First-principles data

## Mn₃Sr₂As₂O₂ [I4/mmm]
r2SCAN meta-GGA results
mass per unit volume: 5.45 g/cm3
energy relative to the most stable decomposition products: -49 meV per atom
cohesive energy per atom: 4.41 eV/atom
DOS at the Fermi level: 0.27 per eV per atom

## Ga₂PtNi₄Li₃ [R3̄m]
r2SCAN meta-GGA results
net spin moment: 0.00 μB/atom

## TiSrK₂O₄ [I4̄]
r²SCANh results
net spin moment: 0.00 μB/atom

## half-Heusler BiPtSc
HSE06 hybrid DFT results
calculated E_g: 0.00 eV